DFT results

Q: What does r2SCAN+rVV10 give for SiH3Cl adsorbed on unpassivated, adsorbate-free p(2x2) Ge(100) with asymmetric surface dimers (1.28 nm² supercell)?
A: The minimum Cl(molecule)–Ge(surface) distance is 2.86 Å.

Task: estimate the HSE06 on r2SCAN geometries result for an O atom (bonded to 2 Ga and 1 Zn; 2.41 Å from the defect) at interstitial H (charge -1; as H on metal; nearest metals Ga at 1.8 Å, In at 2.0 Å, Zn at 2.3 Å, Ga at 2.9 Å and In at 3.2 Å) in glassy InGaZnO4 (remark: such values missed their lab check; a learned potential made the glass; usually not the lowest form at this charge; includes a lasting rearrangement of the glass).
Answer: ¹⁷O quadrupole coupling C_Q (eQV_zz/h) 6.12 MHz

Q: What does DFT-PBEsol give for Pca2₁ ZrO2 with 18.8% Tm on cation sites, compensated by vacancies on 4.69% of O sites (zero stress, single Zr26Tm6O61 SQS, single domain, axis 1 ∥ long axis, axis 3 ∥ P (fluorite reference)) (remark: not checked against measurements; the polar phase is strongly distorted)?
A: The piezoelectric modulus e31 is 0.84 C/m², the piezoelectric modulus e32 is -0.60 C/m², the piezoelectric modulus e15 is 0.24 C/m² and the piezoelectric modulus e24 is 0.58 C/m².

Q: What does DFT-r2SCAN give for a missing Ga atom (VGa) in zinc-blende gallium arsenide (F-43m) (defect charge of -3) (remark: such values missed their lab check, which had only other elements; one k-point can split like atoms by about 0.3 eV)?
A: The initial-state Ga 2p core-level binding-energy shift relative to the perfect crystal, averaged over 12 atoms 3.9 Å from the defect center is -0.80 eV.

Task: estimate the r2SCAN+rVV10 result for the reaction Si-N + HF → Si-F + H-N of one molecule with one Si-N bond in amorphous Hf2Si2O5N2 (at one 1.68 Å bond picked as typical, with the attacked Si bonded to 3 O and 1 N, and the leaving N to 2 Si and 1 Hf at angles of 117° and 121° to the bond) (remark: a learned potential made the glass; other bonds change too; the molecule splits at another bond first).
Answer: ZPE correction to ΔE_rxn (relative to the separated gas molecule and glass) 0.12 eV

Q: What does transition-state theory on optB88-vdW//r2SCAN+rVV10 give for the reaction HfCl4 → HfCl3* + Cl* at a full inhibitor layer of (dimethylamino)dimethyl(octyl)silane (bound by SiMe2(nOct)(NMe2) → SiC11H26N* + CH3*; 1.3 per nm²), less one molecule per cell, on clean W(110) surface (1.48 nm² surface unit cell, gas-phase pressure of 10 Pa) (remark: not checked against measurements; with estimated vibrations)?
A: The lg(k/s⁻¹) for the reaction starting from the adsorbed state, 250 °C is 12.9.

Task: estimate the PBEsol on HSE06 geometries result for H at an interstitial site next to Fe at an interstitial site (H_i–Fe_i) in c-silicon (charge +1, spin 1, about Cs symmetry, nucleus: Si with 4 Si at 2.35 to 2.38 Å and 1 Fe at 2.83 Å, 2.83 Å from the atom with the most spin, mean of 2 alike).
Answer: net spin within the atom's Voronoi cell 0.006 electrons

Task: estimate the DFT-r2SCAN result for O bound to the Ta vacancy in TaN (tantalum nitride) (P-62m) (lowest in energy of the symmetry-distinct Ta sites, O coordination: 3 Ta + 6 N).
Answer: q_Bader(O) -1.16 e and O Bader volume 9.0 Å³

Q: What does scalar-relativistic PBE0 give for an isolated neutral Ni–Tc atom pair (different orbitals for different spins, lowest state found) (remark: unlike r2SCAN's)?
A: The N_α − N_β at R = 1 Å is 1 and the N_α − N_β at R = 1.3 Å is 1.

Task: estimate the DFT-r2SCAN result for the 180° domain wall on (100) in polar orthorhombic (Pca21) ZrO2 (with the tetragonal pattern kept and the polar layers shifted by half a cell) (remark: not checked against measurements; the wall didn't survive in r2SCAN+rVV10).
Answer: domain wall energy per unit area 334.8 mJ/m² and E_m of the whole wall for one step, with O retained in its cation tetrahedron 5.8 mJ/m²

Task: estimate the HISS result for Ru at an interstitial site (Ru_i) in monoclinic hafnium oxide (P2_1/c) (μ_tot(q = +4) = 2 μB, μ_tot(q = +3) = 1 μB) (remark: an unsure charge correction).
Answer: offset ΔQ of the potential energy curve minima for charge states +4 and +3 2.21 amu^½ Å and ΔR_max between charge states +4 and +3 0.12 Å

Task: estimate the DFT-r2SCAN result for an In atom (with a share of the trapped electrons; neighbours O at 2.08, 2.23, 2.24 and 2.28 Å; nearest metal In at 2.78 Å; 2.01 Å from the defect) at an O vacancy holding one H (charge -1; as H on metal; the missing O was bonded to 3 In and 1 Zn; nearest metals In at 2.0 Å, In at 2.1 Å, Zn at 2.3 Å, In at 2.5 Å and Zn at 3.3 Å) in amorphous InGaZnO_x (In/Ga/Zn molar ratio 2/1/1) (remark: such values missed their lab check, which had only other elements; a learned potential made the glass; it may ionize in a larger cell; metals trap two of the electrons, and in HSE06 such forms are almost never as stable as charge +1; includes a lasting rearrangement of the glass).
Answer: C_Q (e²qQ/h) of ¹¹⁵In 222 MHz and asymmetry parameter η of the electric field gradient tensor 0.70